Computed values

## Fe₅PdNi₆ (Cmmm, #65), -4.5% uniaxial strain parallel to [100]
LDA results
average DOS within approximately ±0.4 eV of the Fermi level: 0.965 states/eV per atom
DOS spin polarization near EF: -35.28 %
largest atomic spin magnetic moment: 2.683 μB

## Ti4NbMo3Fe4 (P2/m), at 4 GPa
LDA results
average DOS within approximately ±0.4 eV of the Fermi level: 1.097 states/eV per atom

## Sr₄In₂Zn₆Sn₃Ge₅ (Fmm2, #42)
r²SCAN+rVV10 results
remark: doubtful
average DOS within approximately ±0.4 eV of the Fermi level: 0.171 states/eV per atom

## Mg₅Ni₆Al (Immm, #71)
AM05 results
average DOS within approximately ±0.4 eV of the Fermi level: 0.515 states/eV per atom

## Sr₂LaFe₃O₉ (P3̄m1, #164), +0.5% biaxial strain parallel to (0001)
PBEsol results
average DOS within approximately ±0.4 eV of the Fermi level: 0.328 states/eV per atom
DOS spin polarization near EF: -50.32 %
largest atomic spin magnetic moment: 2.703 μB
energy relative to the unstrained structure: 0.503 meV atom⁻¹
direction-averaged in-plane stress σip (positive for tension): 1.758 GPa
expt.: unstrained Sr2LaFe3O9 (phase not stated): ordered moment 2.8 μB (for Fe, Fe5+ site, charge-ordered state, approximate, neutron diffraction)

## BeZrIrAl (P4̄2m, #111)
LDA results
average DOS within approximately ±0.4 eV of the Fermi level: 0.366 states/eV per atom

## Nb₂W₂S₇Se (P3m1, #156), sheared by +1.8% between the [11̄00] and [0001] axes
r²SCAN+D3(BJ) results
average DOS within approximately ±0.4 eV of the Fermi level: 0.359 states/eV per atom
energy relative to the unstrained structure: 0.233 meV atom⁻¹
shearing stress: 0.214 GPa

## mu-Ta₇Co₆, +2% uniaxial strain parallel to [0001]
PBEsol results
average DOS within approximately ±0.4 eV of the Fermi level: 1.105 states/eV per atom
energy relative to the unstrained structure: 5.793 meV atom⁻¹
σ (uniaxial, tension positive): 6.612 GPa